Computed values

Within r2SCAN+D4, a substitutional N impurity at the O site (3-fold site) in InCu7O4 (C2/m, no. 12) (25% N-doped) is found to have a calculated gap between filled and empty levels of 0.000 eV.
ZrRuCo4 (F-43m, no. 216) was studied in r2SCAN, where its volume equals 12.9 Å³/atom.
Within r2SCAN, Sc substituting for Zr in Zr2IrCo (P4/mmm) (1 in 16) (remark: not the ground state) is found to have a lattice constant a of 4.588 Å, a lattice constant c of 3.284 Å, a mean distance from the doped site to its 8 nearest neighbours of 2.834 Å and a change in volume per atom of -0.306 %.
A substitutional Hg impurity at the Cd site in Ca2CdBi2 (Cmc2_1, no. 36) (1 out of 6) was studied in HSE06 (remark: doubtful: it includes the strain energy of another functional's geometry), where its substitution energy equals 0.25 eV.
Within v2-sregTM, the Ag5Se2S (100) surface (Imm2, no. 44) (film thickness 10.9 Å) (remark: doubtful: the cells may differ in a second way, such as a distortion that only some of them made, so their differences needn't come from the stated change) is found to have a work function of 5.39 eV.
Within PBEsol, a neutral O monovacancy in SrPtWO6 (P312, no. 149) (27-atom supercell, referenced to the pure elements) is found to have a formation energy of 2.38 eV.
Within PET-OMat-S (machine-learned potential), NbMnIrAl (F-43m, no. 216) is found to have a shear modulus (Hill average) of 106.7 GPa, a Young's modulus (Hill average) of 276.4 GPa, an elastic constant C11 of 372.4 GPa, an elastic constant C12 of 152.2 GPa, an elastic constant C44 of 104.4 GPa and a Poisson's ratio (Hill average) of 0.296.
Pb substituting for In in Y6PtIn2 (P-62m) (1 in 6) was studied in r2SCAN+SOC, where its substitution energy equals -0.39 eV.